HfCl4 adsorbed on a full inhibitor layer of benzoic acid (bound by PhCOOH + OH* → C7H5O2* + H2O; 5.0 per nm²), less one molecule per cell, on OH-terminated amorphous HfO₂ (6.7 OH nm⁻²) (1.19 nm² periodic slab model) was studied in ωB97M-V//r²SCAN+rVV10 (remark: not checked against measurements; one patch of a glass that a learned potential made), where its E_ads of the molecule (negative = bound) equals -0.65 eV.